- LiCo₃O₅ in P1̄, #2: r2SCAN+U density 5.47 g/cm³, energy relative to the most stable decomposition products 80 meV atom⁻¹
- Cs₂CdCoO₄ in P2₁/m, #11: r2SCAN+U net magnetic moment μ 0.00 Bohr magnetons per atom
- WBe₂C₂ in P6₃/mmc, #194: r²SCAN net magnetic moment μ 0.00 Bohr magnetons per atom
- Eu₃Ge₂ in P4/mbm, #127: GGA-PBE density 7.02 g/cm³, energy relative to the most stable decomposition products 51 meV atom⁻¹, cohesion energy 3.28 eV atom⁻¹, total DOS at the Fermi energy 1.41 per eV per atom